{"compound": "NaMn2SnS6", "space_group": "C2/m, #12", "method": "r2SCAN", "remark": "the magnetic order is undecided", "largest atomic moment [μB]": 3.38, "magnetisation [T]": 0.00, "lead of parallel spins over the best other order [meV per magnetic atom]": -2.6}